Simulation summary

formula  system  method  remark  result
aqueous Ga–N oxidation reaction between Br2 and the GaCl2(H2O)–NH2 molecular cluster model of GaN  3 further explicit waters, etchant at 1 mol/L, multistep oxidation  PBE0-D3(BJ)/SMD//B3LYP-D4  this method missed its lab check; the vibrations don't confirm a saddle; includes the metal's uptake of water; the metal may hold too few waters  Gibbs energy of the second transition state relative to the separated reactants (Br-Br breaks, 25 °C) 52.3 kJ/mol; Gibbs energy of the fourth transition state relative to the separated reactants (Ga-N breaks, 25 °C) 40.6 kJ/mol
aqueous cleavage of the In-O bond of In(OH)2(H2O)-OSn(OH)3 (a cluster model of an oxide of In, Ga, Zn or Sn, such as IGZO or ITO) by oxalic acid  3 further explicit waters, etchant at 1 mol/L, a path on which the metal first binds the new group  ωB97M-V/SMD//B3LYP-D4  this method missed its lab check; no saddle was found, so a constrained structure stands in for it; includes the metal's uptake of water; the metal may hold too few waters; forms with a further bridge, which can be much lower, were left out  Gibbs energy of the second transition state relative to the separated reactants (In-O forms, 25 °C) -92.6 kJ/mol
the aqueous cleavage of the B-O bond of B(OH)2-OSi(OH)3 (a cluster model of borosilicate glass) by acid hydrolysis with H3O⁺  2 further explicit waters, etchant at 1 mol/L, associative path  LC-ωPBE-D3(BJ)/SMD//B3LYP-D4  this method missed its lab check; in ωB97M-V/SMD it lies below a neighboring minimum, so is no barrier from that side; a structure keeps a stray imaginary mode; probably too high, as the hydronium must stay beside the bond  Gibbs energy of the second transition state relative to the separated reactants (H transfer, 25 °C) 58.6 kJ/mol
the aqueous oxidation of the Ge-Ge bond of Ge(GeH3)(OH)F-GeH3 (a cluster model of germanium) by HO2⁻  3 further explicit waters, etchant at 1 mol/L, multistep oxidation  ωB97M-V/SMD//B3LYP-D4  this method missed its lab check; probably too high, as this functional overestimates saddles with a long O-O bond  Gibbs energy of the second transition state relative to the separated reactants (Ge-O forms, Ge-Ge breaks and O-O breaks, 25 °C) 60.8 kJ/mol
the aqueous oxidation of the Si-Si bond of SiF3-SiH3 (a cluster model of silicon) by H2O2 with F⁻  3 further explicit waters, etchant at 1 mol/L, its parts already together, multistep oxidation  ωB97M-V/SMD//B3LYP-D4  this method missed its lab check; in ωB97M-V/SMD it lies below a neighboring minimum, so is no barrier from that side  Gibbs energy of the second transition state relative to the separated reactants (Si-O forms and 2 H transfers, 25 °C) 15.3 kJ/mol
SiGe etching by aqueous OH⁻ plus N(CH3)4⁺ (cluster Si(GeH3)2(OH)-GeH3, Si-Ge bond broken)  3 further explicit waters, etchant at 1 mol/L, its parts already together, associative path  ωB97M-V/C-PCM//B3LYP-D4  this method missed its lab check; in ωB97M-V/SMD it lies below a neighboring minimum, so is no barrier from that side; the vibrations don't confirm a saddle  Gibbs energy of the second transition state relative to the separated reactants (Si-Ge breaks, 25 °C) -10.8 kJ/mol
aqueous Ge–Si oxidation reaction between H2O2 and the Ge(OH)F2–SiH3 molecular cluster model of SiGe  3 further explicit waters, etchant at 1 mol/L, multistep oxidation  r2SCAN-D4/SMD//B3LYP-D4  this method missed its lab check; in ωB97M-V/SMD it lies below a neighboring minimum, so is no barrier from that side  Gibbs energy of the second transition state relative to the separated reactants (H transfer, 25 °C) -35.6 kJ/mol
the aqueous cleavage of the Si-O bond of Si(OSiH3)(OH)2-OSiH3 (a cluster model of SiO2) by water  2 further explicit waters, in pure water, associative path  PBE0-D3(BJ)/SMD//B3LYP-D4  this method missed its lab check; in ωB97M-V/SMD it lies below a neighboring minimum, so is no barrier from that side  Gibbs energy of the second transition state relative to the separated reactants (H transfer, 25 °C) 82.3 kJ/mol; Gibbs energy of the third transition state relative to the separated reactants (Si-O breaks and 2 H transfers, 25 °C) 83.9 kJ/mol
acid-assisted hydrolytic rupture of the Si–Br bond in Si(SiH3)3–Br (a cluster mimicking halogen-etched silicon) by the H3O⁺ ion in aqueous media  4 further explicit waters, etchant at 1 mol/L, associative path  LC-ωPBE-D3(BJ)/SMD//B3LYP-D4  this method missed its lab check; in ωB97M-V/SMD it lies below a neighboring minimum, so is no barrier from that side; probably too high, as the hydronium must stay beside the bond  Gibbs energy of the second transition state relative to the separated reactants (Si-Br breaks and H transfer, 25 °C) 40.7 kJ/mol
Ta-O bond breaking by H3PO4(aq) in Ta2O5 modeled as a TaO(OH)2-OTaO(OH)2 cluster  6 further explicit waters, etchant at 1 mol/L, a path on which the metal first binds the new group  LC-ωPBE-D3(BJ)/SMD//B3LYP-D4  this method missed its lab check; in ωB97M-V/SMD it lies below a neighboring minimum, so is no barrier from that side; includes the metal's uptake of water; the metal may hold too few waters; forms with a further bridge, which can be much lower, were left out  Gibbs energy of the second transition state relative to the separated reactants (H transfer, 25 °C) -124.3 kJ/mol; Gibbs energy of the third transition state relative to the separated reactants (H transfer, 25 °C) -96.3 kJ/mol
Si-O bond breaking by HF(aq) in SiO2 modeled as a Si(OH)3-OSi(OH)3 cluster  2 further explicit waters, etchant at 1 mol/L, associative path  r2SCAN-D4/SMD//B3LYP-D4  this method missed its lab check; in ωB97M-V/SMD it lies below a neighboring minimum, so is no barrier from that side  Gibbs energy of the second transition state relative to the separated reactants (H transfer, 25 °C) 27.7 kJ/mol
rupture of the Si–N bond of Si(NH2)3-NH2 (a molecular model of silicon nitride) by the HF2⁻ anion together with the NH4⁺ cation in water  3 further explicit waters, etchant at 1 mol/L, its parts already together, associative path  ωB97M-V/C-PCM//B3LYP-D4  this method missed its lab check  Gibbs energy of the second transition state relative to the separated reactants (H transfer, 25 °C) -13.5 kJ/mol; Gibbs energy of the third intermediate relative to the separated reactants (adduct, 25 °C) -28.1 kJ/mol
reaction of the F⁻ anion with the silicon nitride model compound SiF3-N(SiH3)2 to break the Si–N bond under aqueous conditions  no further explicit waters, etchant at 1 mol/L, associative path  r2SCAN-D4/SMD//B3LYP-D4  this method missed its lab check; no saddle was found, so a constrained structure stands in for it; in ωB97M-V/SMD it lies below a neighboring minimum, so is no barrier from that side; with so few waters the separated reactants lie too high, so the etchant seems too reactive  Gibbs energy of the second transition state relative to the separated reactants (Si-N breaks, 25 °C) 31.2 kJ/mol
aqueous cleavage of the Si-O bond of Si((CH2)3NH2)(OH)2-OSiH3 (a cluster model of a low-k film or a silane's monolayer) by acid hydrolysis with H3O⁺  3 further explicit waters, etchant at 1 mol/L, associative path  PBE0-D3(BJ)/SMD//B3LYP-D4  this method missed its lab check; in ωB97M-V/SMD it lies below a neighboring minimum, so is no barrier from that side  Gibbs energy of the second transition state relative to the separated reactants (H transfer, 25 °C) 56.3 kJ/mol; Gibbs energy of the third transition state relative to the separated reactants (Si-O breaks and H transfer, 25 °C) 50.9 kJ/mol
aqueous reaction of HCl with the In-silicate model cluster [In(OH)3-OSi(OH)3]⁻ to break the In-O bond  3 further explicit waters, etchant at 1 mol/L, its parts already together, a path on which the metal first binds the new group  PBE0-D3(BJ)/SMD//B3LYP-D4  this method missed its lab check; includes the metal's uptake of water; the metal may hold too few waters; forms with a further bridge, which can be much lower, were left out  Gibbs energy of the second transition state relative to the separated reactants (2 H transfers, 25 °C) -46.7 kJ/mol
the aqueous cleavage of the Hf-O bond of Hf(OH)3-OY(OH)2(H2O) (a cluster model of doped or mixed HfO2) by HCl  3 further explicit waters, etchant at 1 mol/L, its parts already together, a path on which the metal first binds the new group  ωB97M-V/C-PCM//B3LYP-D4  this method missed its lab check; includes the metal's uptake of water; the metal may hold too few waters; forms with a further bridge, which can be much lower, were left out  Gibbs energy of the second transition state relative to the separated reactants (Hf-O breaks, 25 °C) -152.3 kJ/mol; Gibbs energy of the product complex relative to the separated reactants (25 °C) -177.9 kJ/mol
neutral aqueous hydrolysis of Ga(OH)2(H2O)–AsH2 (a cluster mimicking GaAs) at the Ga–As bond  3 further explicit waters, in pure water, hydrolysis  r2SCAN-D4/SMD//B3LYP-D4  this method missed its lab check; in ωB97M-V/SMD it lies below a neighboring minimum, so is no barrier from that side; includes the metal's uptake of water; the metal may hold too few waters  Gibbs energy of the second transition state relative to the separated reactants (Ga-As breaks, 25 °C) 16.5 kJ/mol
the aqueous oxidation of the Cd-Se bond of Cd(OH)(H2O)2-SeH (a cluster model of CdSe) by Br2  3 further explicit waters, etchant at 1 mol/L, multistep oxidation  PBE0-D3(BJ)/SMD//B3LYP-D4  this method missed its lab check; no saddle was found, so a constrained structure stands in for it; in ωB97M-V/SMD it lies below a neighboring minimum, so is no barrier from that side; includes the metal's uptake of water; the metal may hold too few waters  Gibbs energy of the second transition state relative to the separated reactants (Br-Br breaks, 25 °C) -45.8 kJ/mol
wet-etch step in which HF2⁻(aq) cleaves the Si-Si bond of SiH3-SiH3 (cluster model of Si)  2 further explicit waters, etchant at 1 mol/L, associative path  r2SCAN-D4/SMD//B3LYP-D4  this method missed its lab check; no saddle was found, so a constrained structure stands in for it  Gibbs energy of the second transition state relative to the separated reactants (Si-Si breaks, 25 °C) 98.3 kJ/mol
the aqueous cleavage of the Si-Si bond of SiH3-SiH3 (a cluster model of silicon) by F⁻  4 further explicit waters, etchant at 1 mol/L, associative path  LC-ωPBE-D3(BJ)/SMD//B3LYP-D4  this method missed its lab check; no saddle was found, so a constrained structure stands in for it  Gibbs energy of the second transition state relative to the separated reactants (Si-Si breaks, 25 °C) 99.1 kJ/mol; Gibbs energy of the third transition state relative to the separated reactants (Si-O forms, 25 °C) 104.7 kJ/mol
aqueous reaction in which H3PO4 breaks the Sn-O bond of the Sn(CH3)2(OH)-OSn(OH)2CH3 cluster (a model for a tin-oxo metal oxide resist)  3 further explicit waters, etchant at 1 mol/L, a path on which the metal first binds the new group  ωB97M-V/C-PCM//B3LYP-D4  this method missed its lab check; no saddle was found, so a constrained structure stands in for it; includes the metal's uptake of water; the metal may hold too few waters; forms with a further bridge, which can be much lower, were left out  Gibbs energy of the second transition state relative to the separated reactants (Sn-O breaks, 25 °C) -7.8 kJ/mol